Simulation summary

When a (11-20)-oriented surface of CdGaSbSe (space group R3m) (6.5 Å film) is calculated with HISS+SOC, the theoretical band gap Eg is 1.63 eV.

When the neutral v_Ta defect (site 1 of 2) in Ta2NbWC2 (space group P3m1) (24-atom cell, from the pure elements) is calculated with r2SCAN meta-GGA, the energy of formation is 5.18 eV.

When the (11-20) surface of MgZrSe2 (space group P63/mmc) (9.3 Å film) is calculated with HSE06 hybrid DFT (remark: doubtful: the gap is so narrow that the bands may be crossed or inverted), the theoretical direct gap Eg,dir is 0.398 eV.

We ran r²SCAN+D3(BJ)-ATM on a (010)-oriented surface of CaNbBi2O8 (space group Cmmm) (7.1 Å film) and found that its theoretical band gap Eg is 0.00 eV.

We ran r2SCAN meta-GGA on a (110)-oriented surface of RhPtGe (space group F-43m) (6.1 Å film) and found that its work function is 5.17 eV.

We ran DFT (PBEsol) on Ti2WCo3Ge3 (space group Amm2) and found that its longitudinal sound velocity vl (polycrystalline) is 5.978 km/s, its polycrystalline transverse sound velocity is 3.189 km/s and its elastic Debye temperature θD is 449.0 K.

We ran SCAN on a neutral P interstitial in Y2Pd6P3 (space group P31m) (33-atom cell, from the pure elements) (remark: doubtful: it includes the strain energy of another functional's geometry) and found that its energy of formation is -0.20 eV.

We ran HSE06 hybrid DFT on a (100)-oriented surface of Nb4N5 (space group I4/m) (10.2 Å film) (remark: doubtful: it includes the strain energy of another functional's geometry) and found that its surface energy γ is 1.93 J/m2.